DFT results

compound; symmetry; method; average vacancy-set energy [eV]
Ir₂Ta; No. 65; DFT (r2SCAN); 2.05
CoFeTa; No. 74; DFT (r2SCAN); 2.13
D03 Fe₃Ge; -; DFT (r2SCAN); 0.28
MnScSi; No. 62; DFT (r2SCAN); 2.10
Sn₁₄Ni₁₆Zr₁₅Sb₂; No. 42; DFT (r2SCAN); 2.49
Al₁₆Nb₈ThLa₃; No. 139; DFT (r2SCAN); 1.91
CuScSi; No. 62; DFT (r2SCAN); 1.86
CuSc₂Si₂; No. 127; DFT (r2SCAN); 1.92
TcV₂; No. 164; DFT (r2SCAN); 3.16
Zr₆GeSi; No. 38; DFT (r2SCAN); 2.57
W2ReRh3; P2/c; DFT (r2SCAN); 3.10
MoPt2; Immm; DFT (r2SCAN); 1.91
ScZr5ZnSb; C2; r2SCAN+rVV10; 1.90
Al₃MoHf₂; No. 166; DFT (r2SCAN); 2.49
GaFe₃Si₂; No. 191; DFT (r2SCAN); 2.20
Y5Sn4; P63/mcm; DFT (r2SCAN); 0.55